compound; space group; system; method; remark; result
ZnO in the flat-layer P6_3/mmc-type hexagonal structure (planarity imposed), 25% of cation sites occupied by Cd; -; zero pressure, one Zn36Cd12O48 SQS; r2SCAN+rVV10; -; "average AIM (Bader) charge of Zn 1.30 e; average AIM (Bader) charge of Cd 1.23 e; average AIM (Bader) charge of O -1.29 e"
gas-phase dissociative electron attachment e⁻ + GeCl2(NMe3) → GeCl(NMe3) + Cl⁻; -; -; r2SCAN-D4//ωB97X-D3(BJ); not checked against measurements; thermochemical threshold Eth(0 K) 0.60 eV
amorphous SiO2 with 4.1 OH per 100 Å² of surface; -; SiHCl3 adsorbed, supercell area of 1.45 nm²; r2SCAN+rVV10; "one patch of a glass that a learned potential made; the slab has a lower form"; "change in the surface-normal dipole moment per cell on adsorption, positive if its positive end is on the vacuum side 0.09 e Å; zero-point vibrational energy correction to E_ads 0.01 eV; entropy change on adsorption (harmonic approximation, 250 °C, 1 bar) -152 J/(mol K)"
Sc-substituted GaN in the rocksalt structure (Sc cation-site fraction 45.8%); -; zero pressure, one Ga26Sc22N48 SQS; r2SCAN+rVV10; this method missed its lab check; energy relative to the wurtzite phase 182.2 meV per formula unit
Br loss from SiBr3I* to give SiBr2I* and Br* on the Si-terminated (210) facet of TiSi (axis convention b < c < a); -; -; harmonic transition-state theory on RPBE//rev-vdW-DF2; "it probably has a faster way to split; no saddle, as the path falls straight to the products"; "log10 k_fwd (s⁻¹) at 200 °C 11.2; log10 k_fwd (s⁻¹) at 300 °C 11.5; log10 k_fwd (s⁻¹) at 400 °C 11.7; lg(k_rev/s⁻¹) at 300 °C, site-normalised, unit coverages -2.2; reactive sticking coefficient at 300 °C (log10) -6.5"
orthorhombic Pca21 ZrO2 in which Ge occupies 12.5% of the cation sites as a cluster of neighbouring dopants; -; Zr28Ge4O64 supercell, zero stress; HSE06; -; "direction-averaged clamped-strain static permittivity 26.8; static dielectric tensor component ε11 at fixed strain, with 1 along the long axis a 20.2; constant-strain static dielectric constant, b-axis component 27.6; ε33^S (static, polar axis c) 32.6"
Rb3Au7; Cmmm; r2SCAN structure, axes a < c < b; PBEsol + Boltzmann transport with a constant mean free path; not checked against measurements; "three-axis-averaged transverse orbital Δρ/ρ(0) at Bℓ = 100 T nm (ℓ the mean free path) 2.5 %; three-axis-averaged transverse orbital Δρ/ρ(0) at Bℓ = 1000 T nm (ℓ the mean free path) 63 %; relative resistivity change from orbital motion in a longitudinal magnetic field, averaged over three axes at Bℓ = 100 T nm 0.94 %; relative resistivity change from orbital motion in a longitudinal magnetic field, averaged over three axes at Bℓ = 1000 T nm 18 %"
bare WC(0001), ending in W; -; reaction MoOCl4 → MoOCl3* + Cl*, 10 Pa gas pressure, 0.88 nm² cell; transition-state theory on rev-vdW-DF2//r2SCAN+rVV10; "this method missed its lab check on sticking probabilities; an upper limit; no saddle was found"; "common logarithm of the net per-site reaction rate in s⁻¹ at 150 °C, competition from other reactions ignored 4.2; common logarithm of the net per-site reaction rate in s⁻¹ at 250 °C, competition from other reactions ignored 4.2; common logarithm of the net per-site reaction rate in s⁻¹ at 350 °C, competition from other reactions ignored 4.1; common logarithm of the net per-site reaction rate in s⁻¹ at 450 °C, competition from other reactions ignored 4.1"
an isolated pair of neutral Fe and Kr atoms; -; lowest electronic state found, relative to the separate atoms; scalar-relativistic MP2; not checked against measurements; "interaction energy at a separation of 1.6 Å 8.492 eV; interaction energy at a separation of 1.8 Å 4.248 eV; interaction energy at a separation of 2.6 Å 0.464 eV; interaction energy at a separation of 2.8 Å 0.378 eV; interaction energy at a separation of 3 Å 0.213 eV"
the reaction CH3CHCHC* → CH2CHCHC* + H* on Al/Ir-terminated IrAl(110); -; -; optB88-vdW//rev-vdW-DF2; not checked against measurements; ΔrE for separately adsorbed species -0.24 eV
uncharged 180° domain wall in a CuInP2S6-type monolayer of CuInP2Se6; -; at +4% biaxial strain, started between two rows of mobile ions, two walls per 4 cells; PBEsol; "not checked against measurements; the wall may be at a saddle, and functionals differ widely"; "domain wall formation energy (< 0 when stripe domains are lower in energy) -12.61 meV/Å; wall width (from the steepest gradient between rows) 5.7 Å; polar displacement ratio u_max/u0 (peak between walls over uniform layer) 1.04"
4H-SiC; -; N dopant on a C site paired with an As dopant on a Si site, 4H polytype, charge 0, Cs symmetry, atom: the defect's N, with 3 Si as neighbours; r²SCAN; -; "single-atom spring constant k_max along the stiffest direction with all other atoms clamped 32.5 eV/Å²; middle eigenvalue of the on-site force-constant matrix with all other atoms held fixed 31.0 eV/Å²; on-site IFC (softest axis, other atoms fixed) 10.9 eV/Å²"
rock salt AlN with Er on 8.33% of the cation sites; -; stress-free, one quasi-random Al44Er4N48 cell; r2SCAN+rVV10; -; "effective coordination of Al atoms 5.8; mean bond length around Al 2.039 Å; effective coordination of Er atoms 6.0; mean bond length around Er 2.225 Å; effective coordination of N atoms 5.7; mean bond length around N 2.049 Å"
bare monoclinic HfO2(-111); -; Cl atom (bonded to Si, and to Hf of the surface) of intact adsorbed SiMe3Cl, coverage 0.76 per nm²; HSE06 ΔSCF on r2SCAN+rVV10 geometries; "its lab check passed, but had no case like this; at best metastable, as a reacted form is lower"; Cl 2p3/2 core ionization energy (relative to the vacuum level of the surface with no adsorbate, calibrated using one experimental peak) 205.42 eV
single F atom inserted into amorphous Mo2C; -; in one cell, at the highest saddle of the easiest endless path, with nearby atoms Mo 2.04, Mo 2.06, Mo 2.24, Mo 2.36, Mo 2.49 Å away, without zero-point energy; r²SCAN; "not checked against measurements; an unconverged hop may be higher; for H in metallic glasses such barriers are mostly above the measured ones; a learned potential made the glass"; activation energy for permeation per atom relative to F2 gas 0.42 eV
borophosphosilicate glass (BPSG) with 3 B and 2 P atoms per 14 Si atoms (Si28B6P4O75 cell); -; reaction B-O + HF → B-F + H-O of one molecule with one B-O bond, one representative bond, r = 1.36 Å, attacked atom B (neighbors O ×3), leaving atom O (neighbors B ×1, Si ×1, bond angle 124°); rev-vdW-DF2 on r2SCAN+rVV10 geometries; "the same calculation in r2SCAN+rVV10 missed its lab check on reaction energies; the glass is a bond-switching model; the attacked bond doesn't fully break"; reaction energy relative to the gas-phase molecule and the pristine glass (negative = exothermic) -0.14 eV
hexagonal AlN; P6_3mc, no. 186; wurtzite-type, sheared along [0001] on (10-10) with the remaining stresses relaxed to zero; r²SCAN; "not checked against measurements; in r2SCAN an instability sets in before the peak"; engineering shear strain at peak shear stress 31.5 %
gas-phase reaction HfCl3(OMe) → HfHCl3 + HCHO; -; -; ωB97M-V//PBE0-D3(BJ); not checked against measurements; "molar enthalpy of reaction, Δ_rH_m, at 298 K 285.1 kJ/mol; ΔrG (298 K, 1 bar) 240 kJ/mol; ΔrG (500 K, 1 bar) 207 kJ/mol; ΔrG (700 K, 1 bar) 173 kJ/mol"
W(110) + (2×1)-O(3-fold hollow) at θ = 1/2; -; reaction H2 → H* + H* (with one H going to the surface's O), supercell area of 1.13 nm²; r2SCAN+rVV10; -; product-state length of the newly formed H–O bond 0.96 Å
gaseous ZrHCl⁺; -; doublet, cation of: chlorohydridozirconium; ωB97X-D3(BJ); -; "harmonic frequency 1 of 3 (lowest to highest) 353 cm-1; harmonic frequency 2 of 3 (lowest to highest) 499 cm-1; harmonic frequency 3 of 3 (lowest to highest) 1839 cm-1"
monoclinic ZrO2; P2_1/c, no. 14; O self-interstitial paired with H at an interstitial site, charge 0, spin 1/2, about C1 symmetry, nucleus: Zr with 8 O at 2.06 to 2.31 Å, 2.2 Å from the atom with the most spin; DD-PBE0 on HSE06 geometries; this charge is never the stable one; "CQ(⁹¹Zr) 20.2 MHz; Voronoi atomic spin population ρ -0.008 electrons"
amorphous In-Ga-Zn oxide (In:Ga:Zn = 2:1:1); -; "O atom (bonded to 2 In and 1 Ga; 3.61 Å from the defect) at an O vacancy holding one H (charge +1; as H on metal; the missing O was bonded to 2 In and 1 Ga; nearest metals In at 2.1 Å, In at 2.4 Å, Zn at 2.6 Å, Ga at 2.7 Å and Zn at 3.1 Å)"; r²SCAN; "not checked against measurements; a learned potential made the glass; without the cell's charged background, about 0.2 eV higher per unit of positive charge; with the core hole its sign may differ"; "O 1s binding energy shift without final-state effects, relative to the O average in the defect-free film 0.20 eV; initial-state oxygen 1s core-electron binding energy minus that of the same atom without the defect 0.04 eV"
ZnO; -; N at an interstitial site, charge +2, spin 1/2, about Cs symmetry, nucleus: O with 1 N at 1.33 Å and 3 Zn at 2.15 to 2.20 Å, 1.33 Å from the atom with the most spin; HSE06; this charge is never the stable one; "isotropic ¹⁷O HFCC -19.7 MHz; ¹⁷O anisotropic HFCC A_aniso (A∥ = A_iso + 2A_aniso) -30.7 MHz; ¹⁷O CQ -11.3 MHz; EFG asymmetry parameter η 0.35; Voronoi atomic spin population ρ 0.158 electrons; s-orbital spin population in the atom's PAW sphere 0.003 electrons"
aqueous conversion of [Sn(OH)2(H2O)] (trigonal pyramidal, singlet) to [Sn(OH)2(H2O)2] (seesaw, singlet); -; water in the balanced reaction taken as liquid; ωB97M-V/SMD//B3LYP-D4 with 12 explicit outer waters and a learned potential's vibrations; "not checked against measurements; unsure by about 10 kJ/mol"; standard Gibbs energy difference (products − reactants) at 25 °C 5.0 kJ/mol
amorphous In-Ga-Zn-O (In:Ga:Zn = 2:1:2); -; "O atom (bonded to 2 Ga and 1 Zn; 3.07 Å from the defect) at an O vacancy holding two H (charge +2; as one H on metal and a hydroxyl; the missing O was bonded to 1 In, 1 Ga and 2 Zn; nearest metals Zn at 1.8 Å, Zn at 2.0 Å, Ga at 2.2 Å, In at 2.9 Å and Zn at 3.3 Å)"; HSE06 on r2SCAN geometries; "such values missed their lab check; a learned potential made the glass"; C_Q(¹⁷O) 5.55 MHz
Si; -; substitutional Hf, charge state 0, optimized geometry with off-center Hf, 1E20 defects/cc; r2SCAN + T-matrix and Boltzmann transport; this method missed its lab check; "lattice thermal conductivity at 300 K with defect scattering from the mass difference only 61.5 W m⁻¹ K⁻¹; lattice thermal conductivity κL at 300 K including only the force-constant perturbation of the defect 69.2 W m⁻¹ K⁻¹"
bare rutile SnO2(110); -; reaction Sn(acac)* + Hacac(g) → Sn(acac)2* + H* (on O) at a top Sn atom (originally bonded to 5 O), 1.29 nm² cell; HSE06-D3(BJ)//r2SCAN+rVV10; "not checked against measurements; a state may be metastable; sensitive to the slab's thickness"; reaction energy of the ligand's uptake 0.03 eV
reaction SiClN(C(CH3)(NCH3))(CH3)* → Me-amd* + SiCl* on Sc/Si-terminated ScSi(010) (axes c < a < b); -; Me-amd: N,N'-dimethylacetamidinate; rev-vdW-DF2; "not checked against measurements; the program warned about an electronic state; a bond is so stretched that an adsorbate may be little more than its pieces"; ΔrE for separately adsorbed species -1.05 eV
reaction tmeda* → CH3N(CH3)CH2CHN(CH3)CH3* + H* on Co(0001); -; tmeda: tetramethylethylenediamine; RPBE//rev-vdW-DF2; not checked against measurements; ΔrE for separately adsorbed species 0.01 eV
coherently strained Nb on Al(110); -; -; PBEsol; "the same calculation in r2SCAN+rVV10 missed its lab check on wetting; the program warned about an electronic state"; binding energy per atom of the first monolayer relative to free atoms (positive = bound) 6.83 eV
gas-phase ion-pair dissociation e⁻ + HfOCl → HfCl⁺ + O⁻ + e⁻; -; -; B2GP-PLYP-D3(BJ)//ωB97X-D3(BJ); not checked against measurements; thermochemical threshold Eth(0 K) 13.26 eV
aqueous cleavage of the Si-B bond of SiH2(OH)-BH3⁻ (a cluster model of boron-doped silicon) by HF2⁻; -; 3 additional explicit water molecules, 1 M etchant, direct pathway without adduct formation; PBE0-D3(BJ)/SMD//B3LYP-D4; "this method missed its lab check; continuum solvation is poor at so high a charge"; "Gibbs free energy of the reactant complex relative to the separated reactants at 25 °C 23.6 kJ/mol; free energy of TS1 (H transfer) relative to isolated reactants at 25 °C 107.8 kJ/mol; G_rel (intermediate, scissile bond intact, 25 °C, zero at separated reactants) 57.0 kJ/mol; Gibbs energy of the second transition state relative to the separated reactants (Si-F forms and Si-B breaks, 25 °C) 65.9 kJ/mol; G(product complex) − G(separated reactants) at 25 °C -74.2 kJ/mol"